DFT results

At the MACE-MPA-0 (machine-learned potential) level, O5 S1 Sn1 (No. 15) shows a compression modulus of 59 GPa.